First-principles data

Crystal, Space group, System, Theory, Result
monoclinic FOSc, -, temperature: 300, Boltzmann equation in the hybrid HSE06, "HSE06-BTE ⟨κl⟩ at room temperature 7.21 W/m·K; HSE06 Boltzmann-transport lattice thermal conductivity κl along the poorest-conducting direction at room temperature 5.72 W/m·K; κph anisotropy ratio (max/min, 300 K, HSE06-BTE) 1.51; average phonon linewidth-to-frequency ratio at room temperature from the Boltzmann transport equation with HSE06 2.10 %; coherence (tunnelling) conductivity normalised to total κL at room temperature (HSE06 + BTE) 8.26 %"
Y3C12P2, P-3m1, -, rev-vdW-DF2, formation energy from the elements -0.4 eV per atom
monoclinic PtTe4, "C2/m, #12", -, r2SCAN+rVV10, intermediate-to-maximum principal plasma frequency ratio 0.89; solar absorptance of a flat surface 18 %; daylight transmittance at a film thickness of 10 nm 20 %; −ε′/ε″ (532 nm) 1.63; reflectance at 532 nm 81 %; reflectivity difference ΔR between polarisations at λ = 532 nm 9 points
rhombohedral Co3Ga3O8, "R-3m, #166", temperature: 300, HSE06 hybrid DFT, "proportion of heat-carrying phonon scattering due to 4-phonon interactions at room temperature (Peierls-Boltzmann equation, HSE06 hybrid functional) 3.1 %; phonon mean-free-path at a normalised accumulated thermal conductivity of 0.5 at room temperature (Peierls–Boltzmann equation, HSE06) 192.3 nm"